amorphous oxide of In and Ga in the atomic ratio 1:2, O atom (bonded to 2 In and 1 Ga; 3.97 Å from the defect) at an O vacancy (charge +2; the missing O was bonded to 2 In and 1 Ga; nearest metals In at 2.1 Å, Ga at 2.2 Å, In at 2.5 Å, In at 2.9 Å and In at 3.1 Å)
functional: LAK on r2SCAN geometries
remark: such values missed their lab check; a learned potential made the glass; includes a lasting rearrangement of the glass
C_Q(¹⁷O): 3.37 MHz

amorphous multicomponent oxide with In, Ga and Zn cations in a mole ratio of 1:2:1, O atom (bonded to 1 In and 3 Ga; 3.86 Å from the defect) at interstitial H (charge -1; as a hydroxyl; nearest metals Ga at 2.5 Å, Ga at 2.5 Å, Ga at 2.8 Å, In at 2.8 Å and In at 3.0 Å)
functional: HSE06 on r2SCAN geometries
remark: such values missed their lab check; a learned potential made the glass; it may ionize in a larger cell; metals trap two of the electrons, and in HSE06 such forms are almost never as stable as charge +1; includes a lasting rearrangement of the glass; the sign means little, as η is near 1
C_Q(¹⁷O): -1.53 MHz

amorphous multicomponent oxide with In, Ga and Zn cations in a mole ratio of 3:2:1, O atom (bonded to 1 In, 1 Ga and 2 Zn; to 1 Ga and 2 Zn without the defect; 2.85 Å from the defect) at an O vacancy holding one H (charge -1; as H on metal; the missing O was bonded to 1 In, 1 Ga and 1 Zn; nearest metals In at 1.7 Å, Ga at 1.8 Å, Ga at 2.7 Å, Ga at 3.1 Å and In at 3.7 Å)
functional: LAK on r2SCAN geometries
remark: such values missed their lab check; a learned potential made the glass; metals trap two of the electrons, and in HSE06 such forms are almost never as stable as charge +1; includes a lasting rearrangement of the glass
C_Q(¹⁷O): -1.39 MHz

amorphous Ga-Zn oxide (Ga:Zn = 5:1), O atom (bonded to 3 Ga; 2.58 Å from the defect) at interstitial H (charge +1; as a hydroxyl; nearest metals Ga at 2.3 Å, Ga at 2.4 Å, Ga at 2.7 Å, Ga at 2.9 Å and Ga at 3.1 Å)
functional: LAK on r2SCAN geometries
remark: such values missed their lab check; a learned potential made the glass; the sign means little, as η is near 1
C_Q(¹⁷O): -4.28 MHz

amorphous Ga2O3 (a-Ga2O3), O atom (bonded to 3 Ga at 1.90 to 2.04 Å), melt-quench model no. 8, without defects
functional: r2SCAN
remark: such values missed their lab check; a learned potential made the glass
C_Q(¹⁷O): -4.08 MHz
asymmetry parameter η of the electric field gradient tensor: 0.66

amorphous oxide of In and Ga in the atomic ratio 2:1, O atom (bonded to 3 In and 1 Ga at 1.91 to 2.47 Å), melt-quench model no. 6, without defects
functional: r2SCAN
remark: such values missed their lab check; a learned potential made the glass
C_Q(¹⁷O): 2.06 MHz
asymmetry parameter η of the electric field gradient tensor: 0.88

amorphous oxide of Ga and Zn in the atomic ratio 2:1, O atom (bonded to 3 Ga; 2.53 Å from the defect) at an O vacancy holding two H (charge 0; as two H on metals; the missing O was bonded to 3 Ga; nearest metals Ga at 1.8 Å, Ga at 2.1 Å, Ga at 2.2 Å, Zn at 3.4 Å and Ga at 3.5 Å)
functional: LAK on r2SCAN geometries
remark: such values missed their lab check; a learned potential made the glass
C_Q(¹⁷O): 5.23 MHz

amorphous multicomponent oxide with In, Ga and Zn cations in a mole ratio of 2:1:3, O atom (neighbours Zn at 1.98 Å (which has 4 O), Ga at 2.05 Å (4 O), In at 2.12 Å (6 O), Zn at 2.13 Å (5 O); 2.41 Å from the defect) at interstitial H (charge -1; as H on metal; nearest metals Ga at 1.6 Å, In at 1.9 Å, Zn at 2.7 Å, Zn at 3.0 Å and Ga at 3.2 Å)
functional: r2SCAN
remark: such values missed their lab check; a learned potential made the glass; usually not the lowest form at this charge
C_Q(¹⁷O): 3.99 MHz
asymmetry parameter η of the electric field gradient tensor: 0.30

amorphous oxide of In and Ga in the atomic ratio 1:5, O atom (bonded to 2 In and 1 Ga; 2.76 Å from the defect) at an O vacancy holding one H (charge -1; as H on metal; the missing O was bonded to 3 Ga; nearest metals Ga at 1.7 Å, Ga at 1.8 Å, Ga at 2.2 Å, In at 3.2 Å and Ga at 3.4 Å)
functional: LAK on r2SCAN geometries
remark: such values missed their lab check; a learned potential made the glass; metals trap two of the electrons, and in HSE06 such forms are almost never as stable as charge +1
C_Q(¹⁷O): 4.80 MHz

amorphous InGaZnO4 (cooled at 270 K/ps), O atom (bonded to 1 In, 1 Ga and 2 Zn; 2.75 Å from the defect) at interstitial H (charge -1; as a hydroxyl; nearest metals In at 2.4 Å, In at 2.6 Å, Zn at 2.6 Å, Zn at 2.8 Å and Ga at 2.9 Å)
functional: LAK on r2SCAN geometries
remark: such values missed their lab check; a learned potential made the glass; it may ionize in a larger cell; metals trap two of the electrons, and in HSE06 such forms are almost never as stable as charge +1; includes a lasting rearrangement of the glass
C_Q(¹⁷O): -2.41 MHz

amorphous oxide of Ga and Zn in the atomic ratio 1:2, O atom (bonded to 1 Ga and 3 Zn at 1.86 to 2.11 Å), melt-quench model no. 3, without defects
functional: r2SCAN
remark: such values missed their lab check; a learned potential made the glass; the sign means little, as η is near 1
C_Q(¹⁷O): -3.39 MHz
asymmetry parameter η of the electric field gradient tensor: 0.93

amorphous oxide of In and Zn in the atomic ratio 2:1, O atom (bonded to 3 In at 2.11 to 2.20 Å), melt-quench model no. 4, without defects
functional: HSE06 on r2SCAN geometries
remark: such values missed their lab check; a learned potential made the glass
C_Q(¹⁷O): -1.88 MHz

amorphous In-Ga-Zn oxide (In:Ga:Zn = 10:1:1), O atom (bonded to 3 In and 1 Ga; 3.26 Å from the defect) at an O vacancy (charge 0; the missing O was bonded to 4 In; nearest metals In at 1.8 Å, In at 2.0 Å, In at 2.4 Å, In at 2.7 Å and In at 3.9 Å)
functional: HSE06 on r2SCAN geometries
remark: such values missed their lab check; a learned potential made the glass
C_Q(¹⁷O): -2.43 MHz

amorphous Ga-Zn oxide (Ga:Zn = 1:5), O atom (bonded to 1 Ga and 3 Zn; 3.36 Å from the defect) at an O vacancy holding one H (charge +1; as H on metal; the missing O was bonded to 1 Ga and 2 Zn; nearest metals Zn at 1.7 Å, Zn at 1.9 Å, Ga at 2.4 Å, Zn at 2.8 Å and Zn at 2.8 Å)
functional: HSE06 on r2SCAN geometries
remark: such values missed their lab check; a learned potential made the glass
C_Q(¹⁷O): 1.96 MHz

amorphous multicomponent oxide with In, Ga and Zn cations in a mole ratio of 2:3:1, O atom (bonded to 3 Ga; 2.85 Å from the defect) at an O vacancy (charge +2; the missing O was bonded to 1 In and 2 Ga; nearest metals Ga at 2.4 Å, In at 2.5 Å, Ga at 3.4 Å, In at 3.4 Å and Ga at 3.4 Å)
functional: HSE06 on r2SCAN geometries
remark: such values missed their lab check; a learned potential made the glass; includes a lasting rearrangement of the glass
C_Q(¹⁷O): 6.33 MHz

amorphous In-Zn oxide (In:Zn = 1:3), O atom (bonded to 2 In and 2 Zn; 3.92 Å from the defect) at an O vacancy with one H 3.5 Å away (charge -1; as H on metal; the missing O was bonded to 1 In and 3 Zn; the metals nearest to the vacant site are Zn at 1.5 Å, Zn at 2.0 Å, Zn at 2.1 Å, In at 2.1 Å and In at 3.5 Å)
functional: LAK on r2SCAN geometries
remark: such values missed their lab check; a learned potential made the glass; it may ionize in a larger cell; metals trap two of the electrons, and in HSE06 such forms are almost never as stable as charge +1; the sign means little, as η is near 1
C_Q(¹⁷O): 2.40 MHz

amorphous multicomponent oxide with In, Ga and Zn cations in a mole ratio of 1:4:1, O atom (bonded to 1 In and 2 Ga; to 2 In and 2 Ga without the defect; 2.36 Å from the defect) at interstitial H (charge -1; as a hydroxyl; nearest metals Ga at 2.5 Å, Zn at 2.7 Å, In at 2.7 Å, Ga at 3.0 Å and In at 3.0 Å)
functional: LAK on r2SCAN geometries
remark: such values missed their lab check; a learned potential made the glass; it may ionize in a larger cell; metals trap two of the electrons, and in HSE06 such forms are almost never as stable as charge +1; includes a lasting rearrangement of the glass
C_Q(¹⁷O): 4.58 MHz

amorphous oxide of In and Ga in the atomic ratio 3:1, O atom (bonded to 3 In; 3.71 Å from the defect) at interstitial H (charge -1; as H on metal; nearest metals In at 1.8 Å, Ga at 2.1 Å, In at 2.7 Å, In at 2.9 Å and In at 3.3 Å)
functional: HSE06 on r2SCAN geometries
remark: such values missed their lab check; a learned potential made the glass; usually not the lowest form at this charge
C_Q(¹⁷O): 4.75 MHz

amorphous multicomponent oxide with In, Ga and Zn cations in a mole ratio of 3:1:1, O atom (bonded to 2 In and 2 Zn; 3.60 Å from the defect) at interstitial H (charge -1; as a hydroxyl; nearest metals Zn at 2.4 Å, In at 2.6 Å, Ga at 2.6 Å, In at 2.7 Å and In at 2.9 Å)
functional: r2SCAN
remark: such values missed their lab check; a learned potential made the glass; metals trap two of the electrons, and in HSE06 such forms are almost never as stable as charge +1; includes a lasting rearrangement of the glass
C_Q(¹⁷O): 2.35 MHz
asymmetry parameter η of the electric field gradient tensor: 0.18

amorphous oxide of In and Ga in the atomic ratio 1:1, O atom (bonded to 2 In and 1 Ga; 2.74 Å from the defect) at an O vacancy holding one H (charge -1; as H on metal; the missing O was bonded to 4 In; nearest metals In at 2.0 Å, In at 2.1 Å, In at 2.3 Å, In at 2.4 Å and In at 3.8 Å)
functional: LAK on r2SCAN geometries
remark: such values missed their lab check; a learned potential made the glass; it may ionize in a larger cell; metals trap two of the electrons, and in HSE06 such forms are almost never as stable as charge +1
C_Q(¹⁷O): 5.31 MHz

amorphous oxide of In and Zn in the atomic ratio 1:5, O atom (bonded to 4 Zn; 3.65 Å from the defect) at an O vacancy (charge +2; the missing O was bonded to 4 Zn; nearest metals Zn at 1.7 Å, Zn at 2.4 Å, Zn at 2.7 Å, Zn at 2.9 Å and In at 3.1 Å)
functional: HSE06 on r2SCAN geometries
remark: such values missed their lab check; a learned potential made the glass; includes a lasting rearrangement of the glass; the sign means little, as η is near 1
C_Q(¹⁷O): 1.65 MHz

amorphous In-Zn oxide (In:Zn = 1:2), O atom (bonded to 2 In and 2 Zn; 3.68 Å from the defect) at interstitial H (charge +1; as a hydroxyl; nearest metals Zn at 2.3 Å, In at 2.5 Å, In at 2.6 Å, In at 2.8 Å and In at 2.9 Å)
functional: HSE06 on r2SCAN geometries
remark: such values missed their lab check; a learned potential made the glass
C_Q(¹⁷O): 3.19 MHz

amorphous In2O3, O atom (bonded to 3 In; 3.00 Å from the defect) at an O vacancy holding two H (charge 0; as two H on metals; the missing O was bonded to 4 In; nearest metals In at 2.1 Å, In at 2.2 Å, In at 2.4 Å, In at 2.9 Å and In at 3.9 Å)
functional: LAK on r2SCAN geometries
remark: such values missed their lab check; a learned potential made the glass
C_Q(¹⁷O): 3.48 MHz

amorphous multicomponent oxide with In, Ga and Zn cations in a mole ratio of 1:3:6, O atom (bonded to 1 In, 1 Ga and 2 Zn at 1.85 to 2.28 Å), melt-quench model no. 5, without defects
functional: HSE06 on r2SCAN geometries
remark: such values missed their lab check; a learned potential made the glass; the sign means little, as η is near 1
C_Q(¹⁷O): -3.12 MHz